First-principles data

We ran r²SCAN with the coupling to phonons on Sc₃AlN₂ in P6₃/mmc and found that its r2SCAN electronic specific heat coefficient γ, including any spin-orbit correction is 7.48 mJ/(mol K²).

We ran r²SCAN+rVV10 on La3ZnO in Imma and found that its shear modulus of elasticity is 25 GPa and its Young's modulus is 67 GPa.

We ran r2SCAN on CaMn₂Al₁₀ in Fmmm and found that its V/N is 16.5 Å³/atom.

When KInO in C2/m is calculated with r²SCAN+rVV10, the K0 is 30 GPa.